gaseous MoHCl3, name: trichlorohydridomolybdenum | ωB97M-V//ωB97X-D3(BJ) | lowest-energy spin multiplicity: 3